First-principles data

* cubic CsLiO4S (space group F-43m): PBEsol density 3.30 g/cm³
* rhombohedral Co8Ge (space group R-3): r²SCAN magnetic moment 1.6 μB/atom